Relaxed structures from a DFT study of Ag on Al's site in AlN (P63mc)

They can include metastable forms and reference structures, such as a clean host or a free molecule. Learned potentials proposed many of the starting structures, and made any amorphous part.

A periodic cell (AgAl79N80, charge -1, net moment 1 μB), relaxed in HSE06:
160
Lattice="-12.4285 0 0 6.2142 -5.3817 9.9579 -1.5536 13.4542 0" pbc="T T T"
Al -12.44 1.829 -0.001
Al -7.749 4.497 0.002
Al -1.567 4.5 0.001
Al -9.31 7.152 0.002
Al -3.121 7.159 0.002
Al -6.214 12.565 0.006
N -7.758 -0.896 1.908
N -4.66 -0.891 1.908
N -1.562 -0.895 1.907
N -9.313 1.804 1.908
N -6.213 1.792 1.899
N -3.107 1.795 1.901
N -0.007 1.806 1.909
N -10.876 4.483 1.899
N -7.759 4.488 1.905
N -4.661 4.482 1.901
N -1.559 4.489 1.903
N -9.316 7.163 1.905
N -6.211 7.176 1.899
N -3.112 7.166 1.904
N -0.001 7.172 1.9
N -10.87 9.853 1.905
N -7.766 9.866 1.9
N -4.661 9.868 1.9
N -1.557 9.854 1.904
N -10.873 -0.896 2.135
Al -10.874 0.933 2.504
Al -7.769 0.896 2.49
Al -4.66 0.899 2.492
Al -1.551 0.897 2.49
Al -9.318 3.595 2.487
Al -6.212 3.583 2.487
Al -3.107 3.587 2.49
Al -0.004 3.596 2.492
Al -10.876 6.275 2.486
Al -7.76 6.279 2.495
Al -4.664 6.275 2.494
Al -1.555 6.279 2.49
Al -9.317 8.962 2.483
Al -6.213 8.969 2.488
Al -3.111 8.964 2.484
Al 0 8.969 2.488
Al -10.845 11.641 2.502
Al -1.582 11.642 2.502
Al -7.763 11.661 2.489
Al -4.664 11.663 2.489
N -9.307 -1.803 4.408
N -6.211 -1.792 4.388
N -3.109 -1.791 4.388
N -0.014 -1.803 4.407
N -7.767 0.898 4.392
N -4.66 0.897 4.393
N -1.553 0.899 4.393
N 1.553 0.915 4.409
N -9.322 3.592 4.386
N -6.213 3.582 4.381
N -3.104 3.586 4.387
N -0.002 3.595 4.395
N -7.762 6.279 4.393
N -4.664 6.276 4.393
N -1.553 6.278 4.386
N 1.552 6.277 4.384
N -9.321 8.967 4.379
N -6.213 8.967 4.389
N -3.107 8.967 4.38
N 0 8.968 4.391
Al -7.762 -0.897 4.985
Al -4.66 -0.899 4.983
Al -1.558 -0.896 4.984
Al 1.554 -0.897 4.959
Al -9.318 1.8 4.984
Al -6.214 1.792 4.982
Al -3.106 1.794 4.982
Al -0.003 1.801 4.986
Al -7.765 4.481 4.974
Al -4.661 4.478 4.975
Al -1.556 4.488 4.985
Al 1.555 4.488 4.983
Al -9.323 7.176 4.972
Al -6.213 7.177 5.001
Al -3.106 7.177 4.973
Al 0 7.174 4.98
Al -7.771 9.867 4.972
Al -4.656 9.868 4.972
Al -1.556 9.859 4.983
Al 1.557 9.859 4.984
N -6.229 -3.58 6.857
N -3.091 -3.58 6.858
N 0.003 -3.59 6.881
N 3.105 -3.59 6.882
N -7.769 -0.893 6.881
N -4.659 -0.901 6.883
N -1.551 -0.893 6.88
N 1.553 -0.897 6.869
N -6.213 1.787 6.88
N -3.105 1.788 6.879
N -0.001 1.799 6.884
N 3.107 1.793 6.88
N -7.766 4.465 6.858
N -4.66 4.464 6.859
N -1.556 4.486 6.884
N 1.556 4.487 6.883
N -9.333 7.184 6.856
N -6.213 7.176 6.908
N -3.095 7.183 6.858
N 0 7.176 6.874
Al -6.218 -1.796 7.477
Al -3.102 -1.796 7.478
Al 0.002 -1.795 7.462
Al 3.106 -1.793 7.462
Al -7.769 0.898 7.471
Al -4.659 0.893 7.472
Al -1.551 0.897 7.472
Al 1.553 0.895 7.463
Al -6.214 3.587 7.468
Al -3.109 3.583 7.479
Al 0.001 3.593 7.475
Al 3.11 3.587 7.479
Al -7.794 6.262 7.473
Al -4.635 6.261 7.474
Al -1.554 6.284 7.478
Al 1.555 6.285 7.478
Al -6.214 9.003 7.473
Al -3.11 8.967 7.468
Al 0 8.966 7.47
Al 3.11 8.968 7.467
N -4.661 -4.19 9.297
N -4.417 6.131 9.298
N 4.417 6.133 9.296
N -1.548 -4.481 9.369
N 1.554 -4.478 9.371
N 4.655 -4.478 9.369
N 0.005 -1.796 9.366
N 3.102 -1.79 9.367
N -6.244 -1.749 9.372
N -3.076 -1.749 9.374
N -4.66 0.894 9.371
N -1.537 0.897 9.37
N 1.546 0.883 9.366
N 4.652 0.904 9.371
N -3.082 3.538 9.374
N 3.081 3.543 9.374
N -6.214 3.575 9.367
N 0.002 3.588 9.371
N -1.516 6.283 9.373
N 1.516 6.286 9.372
Al -3.096 -3.554 9.956
Al 0 -3.589 9.954
Al 3.108 -3.585 9.955
Al -4.661 -0.904 9.951
Al 1.551 -0.902 9.956
Al -6.215 1.79 9.955
Al 0.005 1.799 9.955
Al -4.638 4.455 9.954
Al -1.556 4.487 9.951
Al 1.556 4.492 9.951
Al 4.639 4.458 9.953
Ag -6.213 7.184 9.951
Al -3.082 7.167 9.956
Al 3.083 7.169 9.955
